DFT results

- PtCoNi2B4 (space group Pm): PET-OMat-S (machine-learned potential) wavenumber of the lowest-lying optical phonon at the Brillouin zone centre (negative if imaginary) 128.8 cm-1
- PbCd2SSe2 (space group #156): r2SCAN (remark: doubtful: it includes the strain energy of another functional's geometry) ΔEf -0.7 eV/atom